Calculations on the tetragonal (P42/nmc) phase of Hf₀.₅Zr₀.₅O₂ doped with Sc on 6.25% of cation sites, with 1.56% of the O sites vacant for charge compensation (on a (001) polar-phase template at 0% epitaxial strain, in its own energetically favored orientation, one Hf₁₅Zr₁₅Sc₂O₆₃ quasirandom configuration) with PBEsol (remark: not checked against measurements) yield a pseudocubic short-axis length of 5.034 Å, an intermediate edge length of the pseudocubic cell of 5.053 Å and a max(apc, bpc, cpc) of 5.233 Å.

With PBEsol ΔSCF on r²SCAN+rVV10 geometries, we obtain for an N atom (bonded to 2 N) of intact adsorbed benzotriazole on surface of dried amorphous SiO₂, with exposed Si atoms under strain and 1.4 free OH per square nanometre (coverage = 0.69/nm2) (remark: its lab check passed, but had no case like this; one small patch, and a learned potential made the glass; the surface is metastable, as it has a lower form; less sure, as electrons probably drifted into a level that the hole pulls down) a binding energy Eb of the nitrogen 1s level with respect to the vacuum level of the surface without adsorbates (calibrated to one measured line) of 407.80 eV.